Simulation summary

| formula | case | theory | remark | initial-state O 1s core-level binding energy shift relative to the O average in the defect-free film [eV] | initial-state O 1s core-level shift (CLS) from the same atom's binding energy in the pristine structure [eV] |
|---|---|---|---|---|---|
| amorphous InGaZnO₄ | O atom (bonded to 1 In and 2 Ga; 2.67 Å from the defect) at interstitial H (charge -1; as H on metal; nearest metals In at 1.9 Å, Ga at 2.0 Å, Zn at 2.6 Å, Ga at 3.1 Å and Zn at 3.4 Å) | DFT-r2SCAN | not checked against measurements; a learned potential made the glass; usually not the lowest form at this charge; without the cell's charged background, about 0.2 eV higher per unit of positive charge; with the core hole its sign may differ | -0.38 | -0.17 |